SG4 run on Ba1 Bi4 S12 Sr1 in C2/m (remark: doubtful: it includes the strain energy of another functional's geometry) finished: heat of formation = -0.2 eV per atom
r2SCAN+SOC run on In1 Sc1 Zn1 in P6̄2m (remark: doubtful: it includes the strain energy of another functional's geometry) finished: heat of formation = -0.4 eV per atom
DFT-r2SCAN run on Co1 Fe7 in I4/mmm finished: heat of formation = -0.1 eV per atom
TM run on Mg1 Ru2 Sn2 in P4/mbm (remark: doubtful: it includes the strain energy of another functional's geometry) finished: heat of formation = -0.2 eV per atom
DFT-HSE06 run on Sr3Au2Pb4 in C2/m finished: heat of formation = -0.5 eV per atom
OFR2 run on Al3 Pd2 Sc3 Si1 in P6̄2m (remark: doubtful: it includes the strain energy of another functional's geometry) finished: heat of formation = -0.7 eV per atom
PET-OMAD-S (machine-learned potential) run on Hg5 Se1 Te4 in I4̄ finished: heat of formation = -0.1 eV per atom
DFT-HSE06 run on Ba4 In1 Mg1 in P4/mmm (remark: doubtful: it includes the strain energy of another functional's geometry) finished: heat of formation = -0.2 eV per atom
MS2 run on Sc3Zn4Si2 in P-62m (remark: doubtful: it includes the strain energy of another functional's geometry) finished: heat of formation = -0.6 eV per atom
DFT-r2SCAN run on Sr6IrRhC6P4N2 in Pm finished: heat of formation = -0.5 eV per atom
SevenNet-l3i5 (machine-learned potential) run on Au1 Ni1 Sn4 in P2₁/c finished: heat of formation = -0.1 eV per atom
optB88-vdW run on Sr4RuO6 in R-3c (remark: doubtful: it includes the strain energy of another functional's geometry) finished: heat of formation = -2.8 eV per atom
PET-OMAD-S (machine-learned potential) run on Mo3 S4 Se2 Ta1 Te2 in Cm (remark: doubtful: it includes the strain energy of another functional's geometry) finished: heat of formation = -0.8 eV per atom
DFT-HSE06 run on Br1 I2 La1 in P2₁/m finished: heat of formation = -2.0 eV per atom
PET-OMAD-S (machine-learned potential) run on Au4 Hf1 Mg3 in P4/mmm finished: heat of formation = -0.6 eV per atom
DFT-HSE06 run on Hf4 Mg1 N8 Zn3 in C2 finished: heat of formation = -1.1 eV per atom